DFT results

Calculations on the silicon-scandium pair (SiAl–ScAl) in w-AlN (charge 0, spin 1/2, about C1 symmetry, nucleus: Al with 4 N at 1.87 to 1.90 Å, 5.29 Å from the atom with the most spin) with HSE06 (remark: the isotropic part lacks core polarization) yield a smallest-magnitude principal value of the ²⁷Al hyperfine tensor of 24.6 MHz, an aluminum-27 A-tensor principal value ranked second by magnitude of 24.6 MHz and a largest-magnitude principal value of the ²⁷Al hyperfine tensor of 27.2 MHz.